{"compound": "Ca5MnP4 (010) surface", "space_group": "Cm", "system": "8.1 Å film", "method": "hybrid DFT (HSE06)", "remark": "not the ground state", "maximum local spin moment [μB]": 4.243}
{"compound": "Ti2Nb3CN4", "space_group": "P-6m2", "system": "neutral Ti vacancy, 40-atom cell, from the pure elements", "method": "DFT (LDA)", "remark": "doubtful: it includes the strain energy of another functional's geometry", "energy of formation [eV]": 4.19}
{"compound": "Ir2Ni5Ga", "space_group": "Fmmm", "system": "Al_{Ga}, 1 in 4", "method": "DFT (PBEsol)", "mean density of states in a window of roughly ±0.4 eV centred on EF [states/eV per atom]": 1.349}
{"compound": "CsIBr2", "space_group": "R-3m", "method": "DFT (r2SCAN)", "average volume per atom [Å³ per atom]": 40.8}